At the DD-PBE0 on HSE06 geometries level, a Mg substitutional on B in h-boron nitride (q = +1, S = 1, approximately C3v symmetry, experimental lattice) shows a net spin on all the B atoms of 0.05 electrons, a net spin on all the Mg atoms of 0.00 electrons and a net spin on all the N atoms of 1.95 electrons.
At the HSE06 level, a B–vacancy defect pair (B_C–V_C) in 3C-silicon carbide (3C polytype, charge state 0, S = 1/2, approximately Cs symmetry) shows a net spin on all the B atoms of 0.00 electrons, a net spin on all the C atoms of 0.31 electrons and a net spin on all the Si atoms of 0.69 electrons.